| crystal | symmetry | case | functional | minimum direct CB1–CB2 splitting near the CBM (HSE06, up to 5 eV) [eV] |
|---|---|---|---|---|
| Ba$_{2}$(SO$_{4}$)$_{2}$·H$_{2}$O | P3$_{1}$21 | carriers: electrons | hybrid DFT (HSE06) | 0.48 |
| Sn6SiO8 | P63mc | - | hybrid DFT (HSE06) | 0.55 |
| SiO(SO$_{4}$) | P2$_{1}$2$_{1}$2$_{1}$ | - | hybrid DFT (HSE06) | 1.10 |
| Ca$_{3}$CdO$_{4}$ | Cmmm | - | hybrid DFT (HSE06) | 1.66 |
| tetragonal barium metatitanate | P4mm | - | hybrid DFT (HSE06) | 0.45 |
| CdGa$_{2}$O$_{4}$ (cadmium gallium oxide) | R-3m | - | hybrid DFT (HSE06) | 2.95 |
| ordered BaGe$_{1.5}$Si$_{0.5}$O$_{5}$ | C2/m | - | hybrid DFT (HSE06) | 0.50 |
| Ca$_{4}$CdO$_{5}$ | C2/m | - | hybrid DFT (HSE06) | 2.17 |
| WSiO$_{5}$ | C2/c | - | hybrid DFT (HSE06) | 0.31 |
| ordered Cd$_{0.25}$Zn$_{0.75}$O | P3m1 | - | hybrid DFT (HSE06) | 2.32 |
| PtTiS$_{4}$ | P-3m1 | carriers: electrons | hybrid DFT (HSE06) | 1.33 |
| calcite-type GaBO3 | R-3c | - | hybrid DFT (HSE06) | 2.19 |
| BeSi$_{4}$O$_{9}$ | P-1 | carriers: electrons | hybrid DFT (HSE06) | 1.60 |
| ZnSO4 | P212121 | - | hybrid DFT (HSE06) | 1.93 |